r2SCAN+rVV10 predicts that the band of the antisymmetric Hf-O stretch of OH bonded to two Hf (mixed with the antisymmetric Hf-N stretch of NH bonded to three Hf; one mode per cell) at the reacting site after the step N-H* + HfCl4 → N-HfCl3* + HCl on monoclinic HfO2(001) after amination, bearing bridging NH2 at 3.8 nm⁻² and bridging OH at 3.8 nm⁻² (lateral cell size 1.1 nm²) (remark: such values missed their lab check in r2SCAN+rVV10; the product may have lower forms; less sure, as it couples to atoms that were held) has a harmonic wavenumber of 607 cm-1.
DFT (PBEsol) gives the band of the C-O stretch of CO bonded to Mo (the lower in wavenumber of 2 such; 4 modes per cell) at the reacting site after the step Mo(CO)6 → Mo(CO)5* + CO* on clean Al(111) (lateral cell size 1.1 nm²) (remark: such values missed their lab check in r2SCAN+rVV10; the product may have lower forms) a harmonic wavenumber (intensity-weighted mean) of 1994 cm-1.
rev-vdW-DF2 predicts that the band of the Hf-N stretch of NH2 bonded to Hf (the lower in wavenumber of 2 such; one mode per cell) at the reacting site after the step N-HfCl2(NH2)* + NH3 → N-HfCl(NH2)2* + HCl (earlier: HfCl4 binds at N-H and loses Cl as HCl, then NH3 replaces the grafted group's Cl with NH2, releasing HCl) on β-Si3N4(0001) surface terminated with 6.0 NH2 and 6.0 NH per nm² (lateral cell size 1.5 nm²) (remark: such values missed their lab check in r2SCAN+rVV10; the product may have lower forms; less sure, as it couples to atoms that were held) has a harmonic wavenumber of 472 cm-1.
DFT (r2SCAN) predicts that Be on Ga's site in wurtzite GaN [P63mc] (charge -1, C3v symmetry, local vibrational mode: the 2nd highest of 2, in a phonon gap) (remark: its lab check passed, but had no case like this) has a harmonic wavenumber of 472 cm-1 and a harmonic wavenumber (¹⁵N in place of ¹⁴N at an N 1.83 Å from the defect's Be) of 466 cm-1.
DFT (r2SCAN) gives Ge on Zr's site next to Si on Zr's site in monoclinic ZrO2 [P21/c] (charge -2, C1 symmetry, local vibrational mode: the 3rd highest of 3, mainly a stretch of O-Si) (remark: its lab check passed, but had no case like this; the structure may be metastable in r2SCAN) a harmonic wavenumber of 866 cm-1, a harmonic wavenumber (³⁰Si in place of ²⁸Si at the defect's Si) of 860 cm-1 and a harmonic wavenumber (¹⁸O in place of ¹⁶O at an O 1.65 Å from the defect's Si) of 836 cm-1.
DFT (PBEsol) gives the band of the scissor of CH2 bonded to C and three Mo (one mode per cell) at the reacting site before the step Et* + H* → C2H6 (earlier: C2H6 dissociates at a bond to H) on clean Mo(110) (lateral cell size 1.1 nm²) (remark: such values missed their lab check in r2SCAN+rVV10) a harmonic wavenumber of 1260 cm-1.
DFT (PBEsol) gives the band of the Si-H stretch of SiH bonded to three Si (2 modes per cell) beside the reacting site before the step Si2H6(g) → SiH3* + SiH3* (at two bonded surface atoms (bare Ge and bare Ge)) on otherwise H-passivated (110) surface of Si (lateral cell size 1.3 nm²) a harmonic wavenumber (intensity-weighted mean) of 2078 cm-1.
r2SCAN+rVV10 predicts that a loss peak (mostly the O-H stretch of weakly hydrogen-bonded OH bonded to two Al) in the infrared difference spectrum (after less before, reacting groups only, field normal to the surface, 20 cm-1 line width) of the step O-MoCl4* + H2O → O-MoCl3(OH)* + HCl (earlier: MoCl5 binds at O-H and loses Cl as HCl) on hydroxylated α-Al2O3(0001), with 15.3 bridging OH per nm² (1.4 nm² cell) (remark: such values missed their lab check in r2SCAN+rVV10; the product may have lower forms) has a harmonic wavenumber of 3729 cm-1.
DFT (r2SCAN) predicts that a pair made of a Si-on-Ga substitution and a N-on-P substitution in zinc-blende gallium phosphide [F-43m] (charge -1, Cs symmetry, local vibrational mode: the 5th highest of 8, mostly of atoms other than the defect's Si and N, in a phonon gap) (remark: its lab check passed, but had no case like this) has a harmonic wavenumber of 317 cm-1 and a harmonic wavenumber (³⁰Si in place of ²⁸Si at the defect's Si) of 316 cm-1.
r2SCAN+rVV10 gives the band of the twist of SiH2 bonded to two O (mixed with the bend of OH bonded to two Zn; one mode per cell) at the reacting site after the step O-H* + O-SiH3* → (O)2SiH2* + H2 (earlier: SiH3(NiPr2) binds at O-H and loses NiPr2 as HNiPr2) on amorphous InGaZnO4 with 6.9 OH per nm² (1.2 nm² cell) (remark: such values missed their lab check in r2SCAN+rVV10; one small patch, and a learned potential made the glass; the product may have lower forms) a harmonic wavenumber of 747 cm-1 and a harmonic wavenumber with D in place of H of 547 cm-1.
RPBE predicts that N on S's site in 2H-WS2 [P63/mmc] (2H polytype, at the measured lattice, charge -1, C3v symmetry, local vibrational mode: the 2nd highest of 3, 2-fold degenerate) has a harmonic wavenumber of 571 cm-1.
DFT (r2SCAN) predicts that a pair made of antisite C on the Si sublattice and antisite C on the Si sublattice in 3C-silicon carbide (3C polytype, charge +1, Cs symmetry, local vibrational mode: the 3rd highest of 5, mostly of atoms other than the defect's C and C, in a phonon gap) (remark: its lab check passed, but had no case like this) has a harmonic wavenumber of 699 cm-1 and a harmonic wavenumber (¹³C in place of ¹²C at both of the defect's C) of 698 cm-1.